DFT results

- ZnLa₂Ge₃ (space group Fmmm, no. 69): r2SCAN 4s orbital population per Ge atom (occupied states) 1.3, normalized first moment of the occupied Ge 4s projected density of states about E_F -9.17 eV, 4p orbital population per Ge atom (occupied states) 2.9, normalized first moment of the occupied Ge 4p projected density of states about E_F -3.25 eV
- La₄Te₃ (space group C2/m, no. 12): r2SCAN+rVV10 intraband plasma frequency 2.39 eV, RMS Fermi velocity 3.47 ×10⁵ m/s, figure of merit ρ_0λ 33.1 ×10⁻¹⁶ Ω m², smallest intraband plasma frequency 2.09 eV, largest principal value of ω_p 2.55 eV, resistivity scaling figure of merit ρλ for the best axis 29.3 ×10⁻¹⁶ Ω m²